{"compound": "HfO2(-111) (monoclinic, hydroxylated, 2.3 terminal OH nm⁻² + 2.3 bridging OH nm⁻²)", "system": "surface Hf atom (bonded to 6 O, and to O of the adsorbate; 1.6 Å below the adsorbate-free surface's top heavy atom; one of 2 alike) beside intact adsorbed SO2, surface coverage 0.76 nm⁻²", "method": "HSE06 ΔSCF on r2SCAN+rVV10 geometries", "remark": "its lab check passed, but had no case like this; its calibration, in a metal, may not carry over; less sure for a transition metal in a compound", "Hf 4f7/2 core ionization energy (relative to the vacuum level of the surface with no adsorbate, calibrated using one experimental peak) [eV]": 21.65}